DFT results

crystal	space group	system	method	remark	result	expt.
ordered Ba0.5Sr0.5ZrO3	Cmcm	under biaxial strain of -0.8% in the (001) plane	r²SCAN	doubtful	hole mass (harmonic mean over directions) 2.108 m_e	-
BaPd2Sb2	P4/mmm	under biaxial strain of -2% in the (001) plane	GGA-PBEsol	-	strain normal to the (001) plane 2.184 %	-
arsenic sulfoiodide	Pnma	under biaxial strain of -1% in the (001) plane	PBE0@PBE	-	calculated band gap 2.66 eV	-
cobalt digermanide	Cmce	-	MACE-MPA-0 (machine-learned potential)	-	volume 14.6 Å³/atom	-
HfNbAs4	Cm	-	MS2	-	density of states within about 0.2 eV of the Fermi level 0.325 states/eV per atom	-
Cd2TiSiO6	Fm-3m	-	MACE-MPA-0+D3(BJ) (machine-learned potential)	-	longitudinal speed of sound in a polycrystal 7.236 km/s; transverse speed of sound in a polycrystal 3.917 km/s; elastic Debye temperature 598.7 K	-
Ag3Co	Imm2	-	MACE-MPA-0 (machine-learned potential)	without LO-TO splitting	highest zone-center phonon 176 cm-1	-
PbGeSSe	Pm	-2.4% biaxial strain in the (001) plane	rev-vdW-DF2	-	calculated smallest direct gap 0.617 eV	-
wurtzite cadmium(II) sulfide	P6_3mc	-	GGA-PBE	doubtful	static dielectric constant 10.1	static permittivity = 9.02 (300 K, for shear acoustic mode)
TaNb2Mo3Co7	R3m	-	SevenNet-l3i5 (machine-learned potential)	-	elastic constant C44 59.25 GPa; Poisson's ratio (Hill average) 0.359; longitudinal speed of sound in a polycrystal 5.704 km/s; transverse speed of sound in a polycrystal 2.675 km/s; elastic Debye temperature 379.4 K	-
Ti3CoSi3Ge	Pm	-	GGA-PBE	-	density of states within about 0.2 eV of the Fermi level 0.612 states/eV per atom	-
ordered In0.2Ga0.8As	R3m	-	GFN1-xTB (tight binding)	-	bulk modulus 58 GPa	-